Calculated properties

amorphous Al₂O₃ with a surface OH density of 7.2 nm⁻², O atom (bonded to H and C; accepting an H bond from O, donating an H bond to O) of intact adsorbed tBuCOOH, surface coverage 0.90 nm⁻² | HSE06 ΔSCF on r2SCAN+rVV10 geometries (remark: one small patch, and a learned potential made the glass; the surface is metastable, as it has a lower form) | BE(O 1s) relative to E_vac of the surface prior to adsorption (single-line experimental calibration) 539.18 eV | O 1s core-level shift with respect to the substrate line 3.19 eV
hydroxylated monoclinic HfO2(-111), with 2.3 terminal OH and 2.3 bridging OH per nm², surface O atom (bonded to H and Hf; accepting an H bond from O; level with the surface's top heavy atom; one of 3 alike) | PBEsol ΔSCF on r2SCAN+rVV10 geometries (remark: its lab check passed, but had no case like this) | O 1s photoelectron peak position on a vacuum-referenced binding-energy scale calibrated with one experimental line 536.02 eV | O 1s core-level shift with respect to the substrate line 0.67 eV